Calculated properties

Compound & Case & Method & Remark & Closest approach of the molecule's Cl to any surface Cu atom [angstrom] & Closest approach of the molecule's Hf to any surface Cu atom [angstrom] & Height of the precursor Hf atom above the topmost heavy atom of the undisturbed layer [angstrom] & q$_{Bader}$ of the adsorbed molecule [e] \\
\hline
clean (111) surface of copper & HfCl4 adsorbed on a full inhibitor layer of phenol (bound by phenol → C6H5O* + ½ H2; 4.7 per nm²), less one molecule per cell,, 1.48 nm² supercell & r2SCAN+rVV10 & the inhibitors move aside, over an unknown barrier & 2.52 & 2.72 & -3.0 & -0.14 \\